First-principles data

formula  system  functional  remark  I_IR per cell (E ⊥ surface) [km/mol]
Q³ α-cristobalite SiO2(101) surface (4.9 SiOH nm⁻²)  band of the O-H stretch of OH bonded to Si (2 modes per cell) at the reacting site before the step Hf-O-H* + ZrCl4 → Hf-O-ZrCl3* + HCl (earlier: HfCl4 binds at O-H and loses Cl as HCl, then H2O replaces the grafted group's Cl with OH, releasing HCl (three times)), cell area 1.6 nm²  PBEsol  not checked against measurements  7.1
clean 2×1-reconstructed Si(001) surface  band of the antisymmetric deformation of SiH3 bonded to Si (2 modes per cell) at the reacting site after the step SiH4(g) → SiH3* + H* (at the two atoms of one dimer (bare Si and bare Si)), cell area 2.4 nm²  rev-vdW-DF2  not checked against measurements; the product may have lower forms  3.6